Calculated properties

At the rev-vdW-DF2//r2SCAN+rVV10 level, the etch step *Zr + *OH + HF(g) + NH3(g) → *Zr-F + H2O(g) + NH3(g) (HF turning OH into H2O, with NH3 as the proton's relay) on hydroxylated m-ZrO2(001), bridging OH 7.5 nm⁻² (lateral cell size: 1.07 nm²) (remark: not checked against measurements) shows a co-adsorption energy of both molecules before reaction (negative if bound) of -1.24 eV and a reaction energy (from the separated reactants to the separated products) of 0.25 eV. According to ωB97M-V//r2SCAN+rVV10 with a CCSD(T) cluster correction, the etch step (*N)2(*NH)SiF + HF(g) + NH3(g) → (*N)(*NH)SiF2 + *NH + NH3(g) (HF breaking the Si-N back bond (to *N), with NH3 as the proton's relay) on β-Si3N4(0001) with 6.0 NH2 and 6.0 NH per nm² (1.50 nm² cell) (remark: not checked against measurements; a proton is already shared or passed in the adsorbed state) has a co-adsorption energy of both molecules before reaction (negative if bound) of -0.98 eV.